Computed values

According to transition-state theory on PBEsol with r2SCAN+rVV10's prefactor, one Sn adatom at the A step of Re(0001), the step with a square microfacet (remark: the same calculation in r2SCAN+rVV10 missed its lab check on barriers; only a scale, as the barrier is under 3 kT) has a hop frequency per pathway on the terrace at 25 °C of 3.2e+11 s⁻¹, a hop frequency per pathway on the terrace at 100 °C of 4.1e+11 s⁻¹, a hop frequency per pathway on the terrace at 250 °C of 5.4e+11 s⁻¹ and a hop frequency per pathway on the terrace at 400 °C of 6.3e+11 s⁻¹.